Computed values

1. N_i at the CoSi2(111)/Ti(0001) CSL interface (Si-terminated CoSi2), Γ = 1/0.86 atoms/nm², 7:12 interface supercell, twisted by 10.9°, Ti lattice strained -2.2% and -2.2%: r2SCAN (remark: not checked against measurements; an idealized interface, with no sites tried inside the Ti; the partner has distorted; the fracture surfaces are metastable; the host has moments that may be an artifact; the interface was relaxed in a higher electronic state; the conductor would break within itself first) free-surface segregation energy from its most stable form, which pushes one Co off its site into an interstice, in bulk CoSi2 (negative if bound) (solute on the Ti fracture surface) -5.04 eV